{"compound": "Ir1 Si2", "space_group": "#58", "method": "r2SCAN", "lowest zone-center optical phonon frequency (negative if imaginary) [cm-1]": 64.85}